First-principles data

## [Ce(C5H7O2)2(H2O)4]⁺(aq), square antiprismatic, doublet, ligand bound by 4 carbonyl O; ligand, in any protonation state: acetylacetonate
ωB97M-V/SMD//B3LYP-D4 with no outer waters results
lowest Wiberg bond order from Ce to the ligand's carbonyl O: 0.42
highest Wiberg bond order from Ce to the ligand's carbonyl O: 0.45
lowest Ce–OH2 Wiberg bond index: 0.25
Ce–H₂O Wiberg bond order (highest value): 0.26